Calculated properties

With DFT-r2SCAN, we obtain for orthorhombic Al<sub>4</sub>CuNbTi<sub>2</sub> (Pmmm, orthorhombic) a ΔE<sub>f</sub> of -0.42 eV/atom.